First-principles data

| Formula | System | Functional | Remark | Result |
|---|---|---|---|---|
| subsurface interstitial F under the Co/Si-terminated CoSi(100) surface | 1.3 F atoms/nm², most stable site 2.15 to 4.3 Å deep | rev-vdW-DF2 | - | height h of F above the top atoms of the bare surface -2.69 Å; shortest F–Si distance 1.76 Å; shortest F–Co distance 1.93 Å; atoms-in-molecules (AIM) charge of fluorine -0.90 e |
| single F impurity on a subsurface Ni site 1.7 Å deep in ferromagnetic Ni(100) | - | rev-vdW-DF2 | metastable, as the impurity lies over 1 eV lower away from the site | height h of F above the top atoms of the bare surface -2.22 Å; off-centre displacement of the fluorine atom 0.53 Å; shortest F–Ni distance 2.17 Å; atoms-in-molecules (AIM) charge of fluorine -0.70 e; slab magnetic moment change 0.1 μ_B; Δr_max (host atoms) 0.05 Å |